First-principles data

According to HSE06, missing O atom near the interface of amorphous SiO$_2$ with amorphous InGaZnO$_4$, atomistic model 2 (1.2 Å into the amorphous InGaZnO4 from interface 1, total charge 0, reaction: the O vacancy + H2 → 2 H on its cations) (remark: one path at one site in one model; an end point may not be fully relaxed; the products have a lower arrangement; not checked against measurements) has a reverse energy barrier of 0.93 eV and an energy of the final state relative to the initial state of 0.18 eV.

At the HISS level, an O vacancy near the interface of SiO$_2$ on 4H-SiC, polar (0001)/(000-1) faces (0.9 Å into the amorphous SiO2 from interface 1, the Si face, (0001), of 4H-SiC against SiO2, total charge +1, reaction: Si-H-Si → Si-Si + H on a nearby anion) (remark: one path at one site in one model; the products have a lower arrangement; not checked against measurements) shows a reverse energy barrier of 1.63 eV and an energy of the final state relative to the initial state of 1.00 eV.